1. Zn7S5Se2 (space group I-4m2): PBEsol+D3 me* 0.15 m_0
2. Mg2ZnS3 (space group P-3m1): HSE06 theoretical min. direct gap 3.232 eV
3. SiC (space group P63/mmc): LDA harmonic average of the effective mass of holes over crystal directions 0.584 m_0 [measured: SiC (α, P63mc): hole mass = 1 m_e (weighted average)]
4. In3Sc5N8 (space group P3m1): r2SCAN mass per unit volume 5.056 g/cm³, average distance from each atom to its closest neighbor 2.158 Å, a-axis length 3.737 Å, lattice constant c 18.50 Å, ⟨dNN⟩ (Sc site, 4-fold coordination) 2.180 Å
5. TiOF (space group R-3m), -0.5% biaxial strain in the (0001) plane: PBEsol a-axis length 3.430 Å, lattice constant c 17.46 Å, mass per unit volume 4.641 g/cm³, average distance from each atom to its closest neighbor 2.091 Å, shortest bond length from O to its first coordination sphere 2.027 Å, maximum first-shell O–neighbour separation r_max 2.033 Å [measured: unstrained TiOF (rutile, P42/mnm): density = 4.22 g/cm³ (X-ray density, X-ray cell)]
6. LaYO3 (space group R3c, No. 161): PBEsol lowest optical-branch frequency at the BZ center (negative for an imaginary mode) 122.1 1/cm
7. AuCl, sheet: SCAN theoretical bandgap 2.54 eV
8. Mg2TiSiO6 (space group R3, No. 146), +2% uniaxial strain along [0001]: LDA theoretical min. direct gap 3.532 eV
9. InAl2Sb3 (space group P3m1, No. 156), +0.5% uniaxial strain along [0001]: GW (G₀W₀@PBE) theoretical min. direct gap 1.227 eV
10. Li2AgAlN2 (space group Pmn21): WC me* 0.31 m_0
11. Ba2LaCu2TlO7 (space group Pmm2, No. 25), +1% uniaxial strain along [001]: MACE-MPA-0 (machine-learned potential) V/N 15.5 Å3/atom
12. ErP (space group Fm-3m, No. 225): PBEsol (remark: not the ground state) theoretical bandgap 0.00 eV
13. Hf3ZrSe4Te4, sheet, +3% biaxial strain in its plane: PBE strain-induced change in total energy 12.15 meV per atom, mean normal membrane stress (tension positive) 1.488 N/m
14. Cd2Mg2S3Te (space group Pmmm, No. 47): PBEsol ΔHf -0.81 eV/atom
15. TaNbP2 (space group P-6m2), at 4 GPa: r2SCAN volumetric change -1.944 %
16. Lu8CoGa3 (space group P6_3mc, No. 186): PBE net magnetization 0.00 Bohr magnetons per atom